First-principles data

crystal  symmetry  case  theory  remark  result
4H-SiC  P63mc  phosphorus–chlorine complex (P_Si–Cl_C), 4H polytype, charge -1, spin 1/2, on the hexagonal site of C and the quasi-cubic site of Si, about C1 symmetry, nucleus: C with 4 Si at 1.88 to 1.90 Å, 4.42 Å from the atom with the most spin  r2SCAN on HSE06 geometries  in a test radical the isotropic part was over 25% off the all-electron value  isotropic ¹³C hyperfine coupling a 25.8 MHz; axial ¹³C hyperfine coupling b (A∥ = a + 2b) 1.50 MHz
beta-Ga2O3  C2/m  vacancy–carbon complex (V_O–C_O), charge -1, spin 1/2, on the O site with 3 Ga at a mean 1.91 Å and the O site with 4 Ga at a mean 2.01 Å, about Cs symmetry, nucleus: C with 4 Ga at 1.93 to 1.96 Å, part of the defect, 4.1 Å from the atom with the most spin  HSE06  this charge is never the stable one  isotropic ¹³C hyperfine coupling a 33.0 MHz; axial ¹³C hyperfine coupling b (A∥ = a + 2b) 5.02 MHz; net spin on the atom (in its Voronoi cell) 0.052 electrons; net s spin on the atom (in its PAW sphere) 0.005 electrons; net p spin on the atom (in its PAW sphere) 0.028 electrons
bixbyite In2O3  Ia-3  C on O's site, charge +3, spin 1/2, about C1 symmetry, nucleus: C with 2 O at 1.28 Å and 1 In at 2.12 Å, part of the defect, 2.12 Å from the atom with the most spin  r2SCAN on HSE06 geometries  this charge is never the stable one; in a test radical the isotropic part was over 25% off the all-electron value  isotropic ¹³C hyperfine coupling a 112 MHz; axial ¹³C hyperfine coupling b (A∥ = a + 2b) 8.01 MHz
diamond (C)  -  nitrogen–boron complex (N_C–B_C), charge -1, spin 1/2, about Cs symmetry, nucleus: C with 4 C at 1.53 to 1.55 Å, 2.36 Å from the atom with the most spin  DD-PBE0 on HSE06 geometries  -  isotropic ¹³C hyperfine coupling a 32.0 MHz; axial ¹³C hyperfine coupling b (A∥ = a + 2b) 2.26 MHz; net spin on the atom (in its Voronoi cell) 0.024 electrons